Computed values

compound  system  method  remark  (0/-2) charge transition level above the VBM of monolayer WS2 [eV]
oxygen interstitial (O_i) in the vicinity of the monolayer WS2/a-HfO2 interface  0.1 Å into the monolayer WS2 from interface 1, bonded to 1 S at charge 0, bonded to 1 H + 1 Hf at charge -2  HISS  one site in one model; the defect moves or rebonds away from this site; the same calculation in HSE06 missed its lab check  1.15